* HfZrO4 [P21/m], (010) surface, 7.1 Å film: DFT (PBE) ionisation energy 5.79 eV